| Formula | Symmetry | Method | N(E_F) [per eV per atom] |
|---|---|---|---|
| orthorhombic ZrNiRhPd | #47 | r2SCAN | 0.65 |
| tetragonal Pd5HgP | #123 | r2SCAN | 0.35 |
| orthorhombic YFeC | #74 | r2SCAN | 0.19 |
| orthorhombic Mg8CuIn2 | #71 | r2SCAN | 0.33 |
| hexagonal Sc6RuGa2 | #189 | r2SCAN | 0.69 |
| rhombohedral BaSr2Au9 | #166 | r2SCAN | 0.42 |
| tetragonal Sr2Pd4Sn3Sb | #115 | r2SCAN | 0.45 |
| Co3Te2Se2 | C2/m | r2SCAN | 0.33 |
| tetragonal Ba5Au2Sn | #140 | r2SCAN | 0.76 |
| tetragonal TiAs2 (titanium diarsenide) | #140 | r2SCAN | 0.21 |
| monoclinic Ca2Ir2Si2B | #12 | r2SCAN | 0.21 |
| YAu6In | C2/m | r2SCAN | 0.32 |
| tetragonal SmAsSe | #129 | r2SCAN | 0.14 |
| TaMnRu2 | P4/mmm | r2SCAN | 0.43 |
| monoclinic BaPdAuSb2 | #11 | r²SCAN+rVV10 | 0.34 |
| Ba2CaSn6 | P-3m1 | r2SCAN | 0.51 |